crystal, system, functional, remark, result
SeMoS/SMoSe bilayer of Janus MoSSe in the AbA BcB configuration, "compressed along the stacking direction at 4 GPa, stacking written bottom first, anions in caps", HSE06 on r2SCAN+rVV10 geometries, not checked against measurements, "vacuum-aligned VBM at Γ (upper-side vacuum) -4.816 eV; layer-resolved VBM weight (layer 1, numbered bottom to top) 46 %; layer-resolved VBM weight (layer 2, numbered bottom to top) 54 %; conduction band edge at K with respect to the vacuum level above the slab -3.797 eV; proportion of the conduction-band-edge state localised in layer 1 from the bottom 100 %; proportion of the conduction-band-edge state localised in layer 2 from the bottom 0.00 %"
bilayer of GaSe-type GaInTe2 (Te-Ga-In-Te from the bottom) on GaSe-type GaInTe2 (Te-In-Ga-Te from the bottom) in AbbA BccB stacking, "stacking sequence read from the bottom up, capital letters denote anions", DFT (LDA), not checked against measurements, valence band edge referenced to the upper vacuum level -5.168 eV; E_CBM w.r.t. the vacuum above the top surface -4.417 eV
bilayer of H-MoSeTe (Te-Mo-Se from the bottom) on H-MoSeTe (Se-Mo-Te from the bottom) in AbA BaB stacking, "stacking sequence read from the bottom up, capital letters denote anions", optB86b-vdW, not checked against measurements, valence band edge referenced to the upper vacuum level -5.599 eV; E_CBM w.r.t. the vacuum above the top surface -4.536 eV
a bilayer of PtSSe (S-Pt-Se from the bottom) in AbC BcA stacking, "sites lettered from the bottom, anions in capitals", rev-vdW-DF2, not checked against measurements, valence band edge referenced to the upper vacuum level -5.178 eV; E_CBM w.r.t. the vacuum above the top surface -4.369 eV